## CHOH adsorbed on the Rh(211) surface
rev-vdW-DF2 results
remark: some starts fell apart, so it may be short-lived
shortest bond from adsorbate C to surface Rh: 2.04 Å
C-H bond length within the adsorbate: 1.11 Å
C-O bond length within the adsorbate: 1.35 Å
O-H bond length within the adsorbate: 0.99 Å